First-principles data

[HSE06 on r2SCAN geometries] amorphous InGaZnO4 (cooled at 3 K/ps), Zn atom (neighbours O at 1.91, 2.00 and 2.03 Å; nearest metal Zn at 2.90 Å; 2.0 Å from the defect) at an O vacancy (charge +1; the missing O was bonded to 2 Ga and 2 Zn; nearest metals Ga at 1.8 Å, Zn at 2.0 Å, Zn at 2.3 Å, Ga at 2.4 Å and Ga at 3.6 Å) (remark: not checked against measurements; a learned potential made the glass; the isotropic part lacks core polarization; this form is never the stable one in HSE06): A_iso(⁶⁷Zn) = 83.3 MHz, smallest-magnitude principal component of the zinc-67 hyperfine interaction = 74.4 MHz, principal value of A(⁶⁷Zn) with the second-largest magnitude = 78.7 MHz, largest-magnitude ⁶⁷Zn A-tensor principal component = 96.9 MHz
[LAK on r2SCAN geometries] a-In-Zn-O (cation ratio In:Zn = 1:3), Zn atom (neighbours O at 1.97, 2.02, 2.03 and 2.05 Å; H at 1.71 Å; nearest metal Zn at 2.79 Å; 1.71 Å from the defect) at interstitial H (charge 0; as H on metal; nearest metals Zn at 1.7 Å, Zn at 2.1 Å, Zn at 2.5 Å, Zn at 2.8 Å and Zn at 3.1 Å) (remark: a learned potential made the glass; the structure isn't a minimum in HSE06; the isotropic part lacks core polarization; this form is never the stable one in HSE06): A_iso(⁶⁷Zn) = -45.0 MHz, smallest-magnitude principal component of the zinc-67 hyperfine interaction = -22.4 MHz, principal value of A(⁶⁷Zn) with the second-largest magnitude = -46.2 MHz, largest-magnitude ⁶⁷Zn A-tensor principal component = -66.5 MHz
[r²SCAN] amorphous In-Ga-Zn oxide (In:Ga:Zn = 1:1:2), Zn atom (neighbours O at 2.04, 2.09, 2.11, 2.12 and 2.17 Å; H at 1.75 Å; nearest metal In at 3.00 Å; 1.75 Å from the defect) at interstitial H (charge 0; as H on metal; nearest metals Zn at 1.7 Å, Zn at 2.3 Å, In at 2.7 Å, Ga at 2.7 Å and Zn at 3.0 Å) (remark: a learned potential made the glass; the isotropic part lacks core polarization; this form is never the stable one in HSE06): A_iso(⁶⁷Zn) = -34.4 MHz, smallest-magnitude principal component of the zinc-67 hyperfine interaction = -15.8 MHz, principal value of A(⁶⁷Zn) with the second-largest magnitude = -39.9 MHz, largest-magnitude ⁶⁷Zn A-tensor principal component = -47.6 MHz
[LAK on r2SCAN geometries] a-In-Zn-O (cation ratio In:Zn = 1:5), Zn atom (neighbours O at 1.95, 2.00, 2.02 and 2.02 Å; nearest metal Zn at 2.74 Å; 2.42 Å from the defect) at interstitial H (charge 0; as H on metal; nearest metals Zn at 1.7 Å, Zn at 1.7 Å, Zn at 2.4 Å, Zn at 2.7 Å and Zn at 2.8 Å) (remark: a learned potential made the glass; the isotropic part lacks core polarization; this form is never the stable one in HSE06): A_iso(⁶⁷Zn) = -9.3 MHz, smallest-magnitude principal component of the zinc-67 hyperfine interaction = -8.8 MHz, principal value of A(⁶⁷Zn) with the second-largest magnitude = -9.4 MHz, largest-magnitude ⁶⁷Zn A-tensor principal component = -9.8 MHz
[LAK on r2SCAN geometries] non-crystalline In–Ga–Zn oxide with [In]:[Ga]:[Zn] = 1:3:6, Zn atom (neighbours O at 1.98, 1.98, 1.99 and 2.06 Å; nearest metal Zn at 2.86 Å; 1.88 Å from the defect) at an O vacancy (charge +1; the missing O was bonded to 2 Ga and 2 Zn; nearest metals Ga at 1.8 Å, Zn at 1.9 Å, Ga at 2.4 Å, Zn at 2.4 Å and Ga at 3.5 Å) (remark: not checked against measurements; a learned potential made the glass; the isotropic part lacks core polarization; this form is never the stable one in HSE06): A_iso(⁶⁷Zn) = 2.3 MHz, smallest-magnitude principal component of the zinc-67 hyperfine interaction = -0.7 MHz, principal value of A(⁶⁷Zn) with the second-largest magnitude = 2.1 MHz, largest-magnitude ⁶⁷Zn A-tensor principal component = 5.4 MHz
[r²SCAN] amorphous Ga-Zn oxide (Ga:Zn = 1:5), Zn atom (neighbours O at 1.85, 2.02 and 2.07 Å; H at 1.67 Å; nearest metal Ga at 2.75 Å; 1.67 Å from the defect) at interstitial H (charge 0; as H on metal; nearest metals Zn at 1.7 Å, Zn at 1.8 Å, Zn at 3.1 Å, Zn at 3.3 Å and Ga at 3.3 Å) (remark: a learned potential made the glass; the structure isn't a minimum in HSE06; the isotropic part lacks core polarization; this form is never the stable one in HSE06): A_iso(⁶⁷Zn) = 5.5 MHz, smallest-magnitude principal component of the zinc-67 hyperfine interaction = 3.0 MHz, principal value of A(⁶⁷Zn) with the second-largest magnitude = -4.3 MHz, largest-magnitude ⁶⁷Zn A-tensor principal component = 17.8 MHz
[r²SCAN] a-Ga-Zn-O (cation ratio Ga:Zn = 1:2), Zn atom (neighbours O at 1.91, 1.94, 2.03 and 2.03 Å; nearest metal Zn at 2.95 Å; 5.06 Å from the defect) at an O vacancy holding one H (charge 0; as H on metal; the missing O was bonded to 1 Ga and 2 Zn; nearest metals Zn at 1.4 Å, Zn at 2.0 Å, Ga at 2.6 Å, Ga at 3.2 Å and Zn at 3.5 Å) (remark: not checked against measurements; a learned potential made the glass; the isotropic part lacks core polarization; this form is never the stable one in HSE06): A_iso(⁶⁷Zn) = 11.3 MHz, smallest-magnitude principal component of the zinc-67 hyperfine interaction = 10.1 MHz, principal value of A(⁶⁷Zn) with the second-largest magnitude = 10.8 MHz, largest-magnitude ⁶⁷Zn A-tensor principal component = 13.0 MHz
[HSE06 on r2SCAN geometries] a-Ga-Zn-O (cation ratio Ga:Zn = 1:1), Zn atom (neighbours O at 1.94, 2.02, 2.03 and 2.11 Å; H at 1.89 Å; nearest metal Zn at 2.80 Å; 1.89 Å from the defect) at interstitial H (charge 0; as H on metal; nearest metals Zn at 1.8 Å, Zn at 1.9 Å, Ga at 2.5 Å, Ga at 3.2 Å and Zn at 3.5 Å) (remark: a learned potential made the glass; the structure isn't a minimum in HSE06; the isotropic part lacks core polarization; this form is never the stable one in HSE06): A_iso(⁶⁷Zn) = -31.6 MHz, smallest-magnitude principal component of the zinc-67 hyperfine interaction = -22.7 MHz, principal value of A(⁶⁷Zn) with the second-largest magnitude = -32.3 MHz, largest-magnitude ⁶⁷Zn A-tensor principal component = -39.8 MHz
[LAK on r2SCAN geometries] a-Ga-Zn-O (cation ratio Ga:Zn = 2:1), Zn atom (neighbours O at 1.93, 1.97 and 1.99 Å; nearest metal Ga at 2.96 Å; 1.99 Å from the defect) at an O vacancy (charge +1; the missing O was bonded to 2 Ga and 1 Zn; nearest metals Ga at 1.9 Å, Zn at 2.0 Å, Ga at 2.2 Å, Ga at 3.2 Å and Ga at 3.5 Å) (remark: not checked against measurements; a learned potential made the glass; the isotropic part lacks core polarization; this form is never the stable one in HSE06): A_iso(⁶⁷Zn) = 30.8 MHz, smallest-magnitude principal component of the zinc-67 hyperfine interaction = 24.8 MHz, principal value of A(⁶⁷Zn) with the second-largest magnitude = 26.8 MHz, largest-magnitude ⁶⁷Zn A-tensor principal component = 40.7 MHz
[r²SCAN] amorphous In-Zn oxide (In:Zn = 1:2), Zn atom (neighbours O at 1.95, 1.98 and 1.99 Å; nearest metal Zn at 2.65 Å; 2.04 Å from the defect) at an O vacancy holding one H (charge 0; as H on metal; the missing O was bonded to 1 In and 3 Zn; nearest metals Zn at 2.0 Å, Zn at 2.2 Å, Zn at 2.3 Å, In at 2.4 Å and Zn at 2.7 Å) (remark: not checked against measurements; a learned potential made the glass; it may ionize in a larger cell; the isotropic part lacks core polarization; this form is never the stable one in HSE06): A_iso(⁶⁷Zn) = 234 MHz, smallest-magnitude principal component of the zinc-67 hyperfine interaction = 222 MHz, principal value of A(⁶⁷Zn) with the second-largest magnitude = 226 MHz, largest-magnitude ⁶⁷Zn A-tensor principal component = 254 MHz
[r²SCAN] a-In-Zn-O (cation ratio In:Zn = 1:1), Zn atom (neighbours O at 1.95, 1.99, 2.04 and 2.09 Å; nearest metal Zn at 2.80 Å; 2.08 Å from the defect) at an O vacancy (charge +1; the missing O was bonded to 2 In and 1 Zn; nearest metals In at 2.0 Å, Zn at 2.1 Å, In at 2.2 Å, In at 3.1 Å and In at 3.3 Å) (remark: not checked against measurements; a learned potential made the glass; it may ionize in a larger cell; the isotropic part lacks core polarization; this form is never the stable one in HSE06): A_iso(⁶⁷Zn) = 16.3 MHz, smallest-magnitude principal component of the zinc-67 hyperfine interaction = 13.9 MHz, principal value of A(⁶⁷Zn) with the second-largest magnitude = 14.5 MHz, largest-magnitude ⁶⁷Zn A-tensor principal component = 20.4 MHz
[r²SCAN] non-crystalline In–Ga–Zn oxide with [In]:[Ga]:[Zn] = 1:3:2, Zn atom (neighbours O at 1.96, 2.04, 2.13, 2.19 and 2.29 Å; nearest metal Zn at 2.77 Å; 4.29 Å from the defect) at interstitial H (charge 0; as H on metal; nearest metals Zn at 1.7 Å, Ga at 2.8 Å, Ga at 2.8 Å, Zn at 3.0 Å and Zn at 3.1 Å) (remark: a learned potential made the glass; the structure isn't a minimum in HSE06; the isotropic part lacks core polarization; this form is never the stable one in HSE06): A_iso(⁶⁷Zn) = -1.5 MHz, smallest-magnitude principal component of the zinc-67 hyperfine interaction = 0.8 MHz, principal value of A(⁶⁷Zn) with the second-largest magnitude = -2.3 MHz, largest-magnitude ⁶⁷Zn A-tensor principal component = -3.2 MHz